- aqueous cleavage of the Si-N bond of the silicon oxynitride cluster model Si(OSiH3)2(NH2)-NHSiH3 by HF with H3PO4, 3 additional explicit water molecules, 1 M preassociated etchant, associative pathway: LC-ωPBE-D3(BJ)/SMD//B3LYP-D4 (remark: this method missed its lab check) G(TS7) − G(separated reactants), Si–N breaks, 25 °C -20.6 kJ mol⁻¹, ΔG of the product complex vs. separated reactants (25 °C) -76.4 kJ mol⁻¹